Calculated properties

The reaction Si2H6(g) → Si2H5* + H* (dissociative adsorption; Si2H5 goes to the Ge atom and H to the Si atom) at the two atoms of one dimer (bare Si and bare Ge) on unpassivated, adsorbate-free Si(001) surface, 2×1 (2.36 nm² supercell) was studied in transition-state theory on rev-vdW-DF2//r2SCAN+rVV10 (remark: r2SCAN+rVV10 missed its lab check on barriers), where its common logarithm of the rate constant in s⁻¹ for the adsorbed reactant to cross the barrier at 800 °C equals 9.8 and its common logarithm of the rate constant in s⁻¹ for the adsorbed reactant to cross the barrier at 1000 °C equals 10.1.

Within transition-state theory on HSE06-D3(BJ)//r2SCAN+rVV10, the reaction SiHCl3(g) → SiHCl2* + Cl* (dissociative adsorption) at two neighbouring rebonded atoms at a step's foot (bare Si and bare Si) on stepped Si(001)-(2×1) with rebonded SB steps, H-terminated except at the reaction site (4.73 nm² supercell) (remark: r2SCAN+rVV10 missed its lab check on barriers; a barrierless path may exist; a lower path may exist) is found to have a common logarithm of the rate constant in s⁻¹ for the adsorbed reactant to cross the barrier at 800 °C of 11.0 and a common logarithm of the rate constant in s⁻¹ for the adsorbed reactant to cross the barrier at 1000 °C of 11.3.

Within transition-state theory on HSE06-D3(BJ)//r2SCAN+rVV10, the reaction N-H* + N-AlMe(OiPr)* → (N)2Al(OiPr)* + CH4 (later ligand exchange; following N-H* + AlMe2(OiPr) → N-AlMe(OiPr)* + CH4; the grafted Al is bonded to one N and one NH2 of the surface) on AlN(10-10) passivated with NH2 on Al and H on N, one on each top-layer atom (0.93 nm² supercell) (remark: r2SCAN+rVV10 missed its lab check on barriers; may be largely strain) is found to have a lg(k/s⁻¹) at 100 °C of -8.1, a lg(k/s⁻¹) at 200 °C of -3.7, a lg(k/s⁻¹) at 300 °C of -0.9 and a lg(k/s⁻¹) at 400 °C of 1.2.

Within transition-state theory on HSE06-D3(BJ)//r2SCAN+rVV10 with a CCSD(T) cluster correction, the reaction O-H* + SiMe3(NHSiMe3) → O-SiMe2(NHSiMe3)* + CH4 (first ligand exchange) on α-cristobalite SiO2(101) with a single-silanol surface concentration of 4.9 × 10¹⁴ cm⁻² (cell area 1.63 nm²) (remark: r2SCAN+rVV10 missed its lab check on barriers) is found to have a lg(k/s⁻¹) for passage over the barrier from the adsorbed state at 100 °C of -14.6, a lg(k/s⁻¹) for passage over the barrier from the adsorbed state at 200 °C of -9.0, a lg(k/s⁻¹) for passage over the barrier from the adsorbed state at 300 °C of -5.3 and a lg(k/s⁻¹) for passage over the barrier from the adsorbed state at 400 °C of -2.8.

Within transition-state theory on HSE06-D3(BJ)//r2SCAN+rVV10, the etch step (*N)2(*NH)SiF + HF(g) + NH3(g) → (*N)(*NH)SiF2 + *NH + NH3(g) (HF breaking the Si-N back bond (to *N), with NH3 as the proton's relay) on β-phase Si3N4 (0001) surface functionalized with OH at 6.0 groups/nm² and NH at 6.0 groups/nm² (cell area 1.50 nm²) (remark: r2SCAN+rVV10 missed its lab check on barriers; the products lie above the transition state; the surface is metastable, as it has a lower form) is found to have a log10 of the rate constant in s⁻¹ for passage from the adsorbed state through the TS at 25 °C of -7.0, a log10 of the rate constant in s⁻¹ for passage from the adsorbed state through the TS at 250 °C of 1.4 and a log10 of the rate constant in s⁻¹ for passage from the adsorbed state through the TS at 600 °C of 5.9.

Within transition-state theory on rev-vdW-DF2//r2SCAN+rVV10, the reaction NH3(g) → NH2* + H* (dissociative adsorption; NH2 goes to the Ga atom and H to the N atom) at two bonded surface atoms (bare Ga and bare N) on clean GaN (10-10) (1.32 nm² supercell) (remark: r2SCAN+rVV10 missed its lab check on barriers) is found to have a common logarithm of the rate constant in s⁻¹ for the adsorbed reactant to cross the barrier at 700 °C of 9.5, a common logarithm of the rate constant in s⁻¹ for the adsorbed reactant to cross the barrier at 900 °C of 10.1 and a common logarithm of the rate constant in s⁻¹ for the adsorbed reactant to cross the barrier at 1100 °C of 10.6.

The reaction O-H* + O-AlMe(OiPr)* → (O)2Al(OiPr)* + CH4 (later ligand exchange; following O-H* + AlMe2(OiPr) → O-AlMe(OiPr)* + CH4; the grafted Al is bonded to one O and one OH of the surface) on hydroxylated (0001) surface of α-Al2O3 with a bridging OH density of 15.3 nm⁻² (1.37 nm² supercell) was studied in transition-state theory on ωB97M-V//r2SCAN+rVV10 (remark: r2SCAN+rVV10 missed its lab check on barriers), where its lg(k/s⁻¹) at 100 °C equals -1.0, its lg(k/s⁻¹) at 200 °C equals 2.0, its lg(k/s⁻¹) at 300 °C equals 3.9 and its lg(k/s⁻¹) at 400 °C equals 5.3.

The reaction H* + H* → H2(g) (recombinative desorption) at neighbouring atoms of two dimers in one row (Si-H and Si-H) on Si(001)-(2×1):H with a single As atom directly beneath the reaction site (2.36 nm² supercell) was studied in transition-state theory on r2SCAN+rVV10 (remark: this method missed its lab check on barriers), where its lg(k/s⁻¹) at 400 °C equals 1.8, its lg(k/s⁻¹) at 600 °C equals 4.4, its lg(k/s⁻¹) at 800 °C equals 6.1 and its lg(k/s⁻¹) at 1000 °C equals 7.3.

The reaction H* + H* → H2(g) (recombinative desorption) at neighbouring atoms of two dimers in one row (Si-H and Si-H) on otherwise clean Si(001)-2×1, with one Sn atom in the nearest like top site that isn't bonded to the site (2.36 nm² cell) was studied in transition-state theory on HSE06-D3(BJ)//r2SCAN+rVV10 (remark: r2SCAN+rVV10 missed its lab check on barriers; a bare dimer is flat rather than buckled in some state), where its lg(k/s⁻¹) at 400 °C equals -2.2, its lg(k/s⁻¹) at 600 °C equals 1.6, its lg(k/s⁻¹) at 800 °C equals 3.9 and its lg(k/s⁻¹) at 1000 °C equals 5.6.

Within transition-state theory on rev-vdW-DF2//r2SCAN+rVV10, the reaction Ga(CH3)2* → GaCH3* + CH3* (decomposition of an adsorbed fragment; the group's CH3 moves to a surface Ga atom that is two bonds from its site, and its Ga atom bonds to a surface As atom that is bonded to its site) at a threefold atom at the trench's edge and the dimer atom that it bears (Ga-CH3 and As-Ga(CH3)2) on β2(2×4) reconstruction of otherwise bare GaAs(001) (2.55 nm² supercell) (remark: r2SCAN+rVV10 missed its lab check on barriers; the surface rearranged as it relaxed) is found to have a lg(k/s⁻¹) at 400 °C of 3.5, a lg(k/s⁻¹) at 550 °C of 5.1 and a lg(k/s⁻¹) at 700 °C of 6.2.

Within transition-state theory on rev-vdW-DF2//r2SCAN+rVV10, the reaction OMe* → H2C=O* + H* (ligand's decomposition on a metal; following MeOH → OMe* + H) on pristine Ru(0001) surface (1.01 nm² supercell) is found to have a lg(k/s⁻¹) at 100 °C of 5.0, a lg(k/s⁻¹) at 200 °C of 6.6, a lg(k/s⁻¹) at 300 °C of 7.7 and a lg(k/s⁻¹) at 400 °C of 8.5.

The reaction Cl* + H* → HCl(g) (recombinative desorption) at the two atoms of one dimer (Ge-Cl and Ge-H) on otherwise H-covered Ge(001)-2×1, strained by −3.0% in its plane (2.41 nm² cell) was studied in transition-state theory on RPBE//r2SCAN+rVV10 (remark: r2SCAN+rVV10 missed its lab check on barriers; the products lie above the transition state), where its lg(k/s⁻¹) at 300 °C equals 0.4, its lg(k/s⁻¹) at 400 °C equals 2.3 and its lg(k/s⁻¹) at 500 °C equals 3.7.

Within transition-state theory on r2SCAN+rVV10, the ligand transfer O* + NbF5 → O-NbF4* + F*, which hands F to a top Cu atom (originally bonded to 3 O) on bare CuO(111) surface (1.39 nm² supercell) (remark: not checked against measurements; a higher saddle may lie on the way; r2SCAN+rVV10 distorts this crystal's cell) is found to have a lg(k/s⁻¹) at 150 °C, reactant already adsorbed of 6.3, a lg(k/s⁻¹) at 250 °C, reactant already adsorbed of 7.4 and a lg(k/s⁻¹) at 350 °C, reactant already adsorbed of 8.2.

Within transition-state theory on r2SCAN+rVV10, the etch step *NbBr3 + *Br → NbBr4(g) (the Nb is an adatom, and takes Br from the terrace) on Nb(110) with 0.8 Br per nm² on its terrace (1.23 nm² cell) (remark: not checked against measurements; the products lie above the transition state; the saddle may be that of another motion) is found to have a log10[k(25 °C)/s⁻¹] for crossing the barrier of 4.0, a log10[k(250 °C)/s⁻¹] for crossing the barrier of 7.6 and a log10[k(600 °C)/s⁻¹] for crossing the barrier of 9.5.

The etch step *WF2 + *F → WF3(g) (the W is an adatom, and takes F from the terrace) on W(110) + 0.9 F nm⁻² (terrace) (1.13 nm² supercell) was studied in transition-state theory on r2SCAN+rVV10 (remark: not checked against measurements; a higher saddle may lie on the way; the products lie above the transition state), where its log10[k(25 °C)/s⁻¹] for crossing the barrier equals -0.3, its log10[k(250 °C)/s⁻¹] for crossing the barrier equals 5.4 and its log10[k(600 °C)/s⁻¹] for crossing the barrier equals 8.5.

The reaction O-H* + HfCl4 → O-HfCl3* + HCl (first ligand exchange) on OH-terminated anatase TiO2(001) with 4.7 terminal OH groups per nm² (1.28 nm² supercell) was studied in transition-state theory on r2SCAN+rVV10 (remark: this method missed its lab check on barriers; a lower path may exist), where its common logarithm of the rate constant in s⁻¹ for the adsorbed reactant to cross the barrier at 100 °C equals 3.4, its common logarithm of the rate constant in s⁻¹ for the adsorbed reactant to cross the barrier at 200 °C equals 5.4, its common logarithm of the rate constant in s⁻¹ for the adsorbed reactant to cross the barrier at 300 °C equals 6.7 and its common logarithm of the rate constant in s⁻¹ for the adsorbed reactant to cross the barrier at 400 °C equals 7.6.